Within r²SCAN, Pd5InP (space group P4/mmm) is found to have a minimum over directions of the phonon-limited resistivity ρ at 300 K (r2SCAN, with SOC correction if any) of 9.43 uOhm cm. Within r²SCAN, D022 VNi3 is found to have a minimum over directions of the phonon-limited resistivity ρ at 300 K (r2SCAN, with SOC correction if any) of 13.02 uOhm cm. MgTi3N4 (space group Cmmm) was studied in r²SCAN, where its minimum over directions of the phonon-limited resistivity ρ at 300 K (r2SCAN, with SOC correction if any) equals 29.04 uOhm cm. Pd2InSe3 (space group P-3m1) was studied in r²SCAN, where its minimum over directions of the phonon-limited resistivity ρ at 300 K (r2SCAN, with SOC correction if any) equals 55.54 uOhm cm. BaPdSi2 (space group Pmmn) was studied in r²SCAN, where its minimum over directions of the phonon-limited resistivity ρ at 300 K (r2SCAN, with SOC correction if any) equals 17.68 uOhm cm. ZrAs (space group Fm-3m) was studied in r²SCAN, where its minimum over directions of the phonon-limited resistivity ρ at 300 K (r2SCAN, with SOC correction if any) equals 40.35 uOhm cm and its electron–phonon resistivity ρ_e-ph at 300 K times mass density equals 273.9 μΩ cm g/cm³. Within r²SCAN, Pd5AgP (space group P4/mmm) (spin-orbit: if heavy) is found to have a minimum over directions of the phonon-limited resistivity ρ at 300 K (r2SCAN, with SOC correction if any) of 9.10 uOhm cm, a maximum-to-minimum directional resistivity ratio from r2SCAN with any spin-orbit coupling correction of 1.20, an electrical resistivity due to phonon scattering at 77 K in the Ziman approximation, using r2SCAN with any correction for spin-orbit interaction of 1.61 uOhm cm, a temperature coefficient of resistivity (TCR) due to electron-phonon scattering at 300 K of 0.362 % per K, an electron Drude lifetime τ_D at T = 300 K from r2SCAN, with spin–orbit correction if any of 20.5 fs and a plasma frequency ω_p (r²SCAN, with any spin-orbit correction) of 4.97 eV. Sr2Al7Ge (space group P4mm) was studied in r²SCAN, where its minimum over directions of the phonon-limited resistivity ρ at 300 K (r2SCAN, with SOC correction if any) equals 19.12 uOhm cm. Tm2CdIn5 (space group Pbam) was studied in r²SCAN, where its minimum over directions of the phonon-limited resistivity ρ at 300 K (r2SCAN, with SOC correction if any) equals 13.84 uOhm cm. Ca2Pd2Ge (space group C2/c) was studied in r²SCAN, where its minimum over directions of the phonon-limited resistivity ρ at 300 K (r2SCAN, with SOC correction if any) equals 26.70 uOhm cm. Within r²SCAN, rock-salt TiN (space group Fm-3m) is found to have a minimum over directions of the phonon-limited resistivity ρ at 300 K (r2SCAN, with SOC correction if any) of 16.48 uOhm cm. Within r²SCAN, Cu3BS4 (space group I-42m) is found to have a minimum over directions of the phonon-limited resistivity ρ at 300 K (r2SCAN, with SOC correction if any) of 26.44 uOhm cm. Within r²SCAN, CoAl2 (space group Fd-3m) is found to have a minimum over directions of the phonon-limited resistivity ρ at 300 K (r2SCAN, with SOC correction if any) of 28.22 uOhm cm. Zr3GeC (space group Cmcm) was studied in r²SCAN, where its minimum over directions of the phonon-limited resistivity ρ at 300 K (r2SCAN, with SOC correction if any) equals 18.26 uOhm cm. Within r²SCAN, LaNi2In2 (space group C2/m) is found to have a minimum over directions of the phonon-limited resistivity ρ at 300 K (r2SCAN, with SOC correction if any) of 20.59 uOhm cm. Within r²SCAN, Y2Sc2O (space group P4/mmm) is found to have a minimum over directions of the phonon-limited resistivity ρ at 300 K (r2SCAN, with SOC correction if any) of 47.74 uOhm cm. Within r²SCAN, ErRh2B2C (space group I4/mmm) is found to have a minimum over directions of the phonon-limited resistivity ρ at 300 K (r2SCAN, with SOC correction if any) of 18.08 uOhm cm. Ca3ScPd4 (space group Pmmm) (spin-orbit: if heavy) was studied in r²SCAN, where its minimum over directions of the phonon-limited resistivity ρ at 300 K (r2SCAN, with SOC correction if any) equals 9.65 uOhm cm, its maximum-to-minimum directional resistivity ratio from r2SCAN with any spin-orbit coupling correction equals 1.11, its electrical resistivity due to phonon scattering at 77 K in the Ziman approximation, using r2SCAN with any correction for spin-orbit interaction equals 2.09 uOhm cm, its temperature coefficient of the phonon-limited resistivity at 300 K (r2SCAN, with any spin-orbit correction) equals 0.347 % per K, its Drude relaxation time at 300 K equals 23.5 fs and its r2SCAN plasma frequency equals 4.53 eV. Within r²SCAN, Sc6SiS5 (space group C2/m) is found to have a minimum over directions of the phonon-limited resistivity ρ at 300 K (r2SCAN, with SOC correction if any) of 21.77 uOhm cm. Within r²SCAN, V5Ga2C3 (space group R-3m) is found to have a minimum over directions of the phonon-limited resistivity ρ at 300 K (r2SCAN, with SOC correction if any) of 16.41 uOhm cm. Sc2Ti2N3 (space group C2/m) was studied in r²SCAN, where its minimum over directions of the phonon-limited resistivity ρ at 300 K (r2SCAN, with SOC correction if any) equals 34.06 uOhm cm. Within r²SCAN, Sc3N2S (space group P-3m1) (spin-orbit: if heavy) is found to have a minimum over directions of the phonon-limited resistivity ρ at 300 K (r2SCAN, with SOC correction if any) of 11.71 uOhm cm, a maximum-to-minimum directional resistivity ratio from r2SCAN with any spin-orbit coupling correction of 5.55, an electrical resistivity due to phonon scattering at 77 K in the Ziman approximation, using r2SCAN with any correction for spin-orbit interaction of 0.62 uOhm cm, a temperature coefficient of the phonon-limited resistivity at 300 K (r2SCAN, with any spin-orbit correction) of 0.482 % per K, an electron Drude lifetime τ_D at T = 300 K from r2SCAN, with spin–orbit correction if any of 20.8 fs and a plasma frequency ω_p (r²SCAN, with any spin-orbit correction) of 3.82 eV. Within r²SCAN, AgBr2 (space group C2/m) is found to have a minimum over directions of the phonon-limited resistivity ρ at 300 K (r2SCAN, with SOC correction if any) of 55.60 uOhm cm. Within r²SCAN, Ba2CuZn (space group P63/mmc) is found to have a minimum over directions of the phonon-limited resistivity ρ at 300 K (r2SCAN, with SOC correction if any) of 44.11 uOhm cm. Sr2Cu5Al5 (space group Amm2) was studied in r²SCAN, where its minimum over directions of the phonon-limited resistivity ρ at 300 K (r2SCAN, with SOC correction if any) equals 28.15 uOhm cm. antiperovskite Sc3InN (space group Pm-3m) was studied in r²SCAN, where its minimum over directions of the phonon-limited resistivity ρ at 300 K (r2SCAN, with SOC correction if any) equals 21.44 uOhm cm. Ti4AgIn (space group Cmmm) was studied in r²SCAN, where its minimum over directions of the phonon-limited resistivity ρ at 300 K (r2SCAN, with SOC correction if any) equals 34.46 uOhm cm. Y3P2Se (space group C2/m) (spin-orbit: if heavy) was studied in r²SCAN, where its minimum over directions of the phonon-limited resistivity ρ at 300 K (r2SCAN, with SOC correction if any) equals 15.26 uOhm cm, its maximum-to-minimum directional resistivity ratio from r2SCAN with any spin-orbit coupling correction equals 1.07, its electrical resistivity due to phonon scattering at 77 K in the Ziman approximation, using r2SCAN with any correction for spin-orbit interaction equals 1.94 uOhm cm, its temperature coefficient of resistivity (TCR) due to electron-phonon scattering at 300 K equals 0.379 % per K, its electron Drude lifetime τ_D at T = 300 K from r2SCAN, with spin–orbit correction if any equals 16.8 fs and its plasma frequency ω_p (r²SCAN, with any spin-orbit correction) equals 4.32 eV. Sr2CuGa7 (space group P-4m2) was studied in r²SCAN, where its minimum over directions of the phonon-limited resistivity ρ at 300 K (r2SCAN, with SOC correction if any) equals 25.18 uOhm cm. Cd3AlO4 (space group I-42m) was studied in r²SCAN, where its minimum over directions of the phonon-limited resistivity ρ at 300 K (r2SCAN, with SOC correction if any) equals 39.14 uOhm cm. Within r²SCAN, Ti4SiN3 (space group P63/mmc) is found to have a minimum over directions of the phonon-limited resistivity ρ at 300 K (r2SCAN, with SOC correction if any) of 35.73 uOhm cm. Zr2Mo2C3 (space group C2/m) was studied in r²SCAN, where its minimum over directions of the phonon-limited resistivity ρ at 300 K (r2SCAN, with SOC correction if any) equals 26.01 uOhm cm.